Formula; Symmetry; Method; Result
Cu2BeSiTe4; I-4; HSE06; theoretical minimum direct band gap 1.71 eV
La2GeS5; P21/c; DD-r2SCANH with spin-orbit coupling; theoretical VBM–CBM gap 3.31 eV